Computed values

Crystal  Symmetry  System  Functional  Result
PtP2SnSe6  C2  +0.5% uniaxial deformation along [001]  GGA-PBE  electron effective mass 0.54 m₀
ordered Mg0.5Cd0.5S0.25Se0.25Te0.5  Pmm2  biaxially strained by +1% in the (001) plane  r²SCAN  electron effective mass 0.18 m₀
Ta4CN3  R-3m  at 5 GPa  GGA-PBE  near-Fermi-level density of states (DOS, window half-width ≈ 0.2 eV) 0.353 states/eV per atom
nitratine (NaNO3)  R-3c  biaxially strained by +0.75% in the (0001) plane  PBE+D3(BJ)  energy relative to the unstrained structure 0.269 meV/atom; average in-plane normal stress (+ tensile, − compressive) 0.451 GPa
Hf2MoVO8  Cmm2  -  MACE-MPA-0 (machine-learned potential)  G_VRH 79.70 GPa; VRH Young's modulus 210.1 GPa; Poisson's ratio (Voigt–Reuss–Hill average) 0.318; longitudinal sound velocity vl (polycrystalline) 6.435 km s⁻¹; transverse acoustic velocity vT in polycrystalline form 3.325 km s⁻¹; Debye temperature from elastic wave velocities 482.4 K
Mg2ZnO3  Immm  -0.8% biaxial strain in the (010) plane  PET-OMAD-S (machine-learned potential)  volume per atom 9.4 Å^3/atom
InGaS2  P-3m1  -0.75% biaxial strain in the (0001) plane  HSE06@PBE  theoretical band gap 1.96 eV
GaAl5N5P  P3m1  -  PET-OMAD-S (machine-learned potential)  softest optical mode frequency at q = 0 (negative if unstable) 78.10 cm-1
ordered Ge0.5Si0.5O2  Cmmm  biaxially strained by +2% in the (001) plane  GW (G0W0 from PBEsol)  theoretical smallest direct gap 5.263 eV
CoPd2Au2Cu  Pm  -  GGA-PBE  net magnetic moment μ 0.37 μB per atom
HfVSi8C10  Cm  -  PET-OMat-S (machine-learned potential)  softest optical mode frequency at q = 0 (negative if unstable) 118.4 cm-1
Li6O2ClBr  P4/mmm  +1.2% uniaxial strain along [001]  GGA-PBE  average transverse strain -0.313 %